Crystal; Symmetry; Case; Method; mh* (harmonic average over directions) [m_e]
C10H12P2O4; P-1, triclinic; pressure: 2 GPa; DFT-LDA; 1.696